Q: What does SCAN give for La8PtAs3Te4 (R-3m)?
A: The mean density of states in a window of roughly ±0.4 eV centred on E_F is 0.599 states/eV per atom.

Task: estimate the PBEsol result for KAsSeO6 (P312) (remark: without LO-TO splitting).
Answer: highest phonon wavenumber at q = 0 (without LO–TO splitting) 720 cm^-1

Task: estimate the HSEsol result for Ag2Pt7 (P-31m, #162).
Answer: theoretical bandgap energy 0.00 eV

Task: estimate the HSE06 result for Ca3Ga3HfIr3Ti2 (Imm2, #44).
Answer: shear sound speed (polycrystalline) 2.371 km s⁻¹ and θ_D from elastic constants 308.0 K

Q: What does r2SCAN+rVV10 give for the (010) surface of AuCdKS2 (P2/c, #13) (5.3 Å film)?
A: The EA is 2.60 eV.

Q: What does HSE06 give for a sulfur substitutional on tellurium in Sc2SeTe (P6_3/mmc, #194) (1 in 8)?
A: The mean density of states in a window of roughly ±0.4 eV centred on E_F is 0.356 states/eV per atom.

Task: estimate the LDA result for a neutral copper vacancy defect in Al2CuLiSe4 (I-42m, #121) (32-atom cell, from the pure elements) (remark: doubtful: it includes the strain energy of another functional's geometry).
Answer: E_form 0.91 eV

Q: What does r2SCAN-L give for As substituting for S (site 3 of 8) in NbWS4 (R3m) (1 in 24)?
A: The mean density of states in a window of roughly ±0.4 eV centred on E_F is 0.394 states/eV per atom.